Compound, Theory, Remark, "Segregation energy, E_seg, with respect to the most stable bulk site in Ru (negative for attraction) [eV]"
Co diffusion along the Σ7 (0001) twist grain boundary in hcp Ru, DFT (PBEsol), the same calculation in r2SCAN missed its lab check, -0.19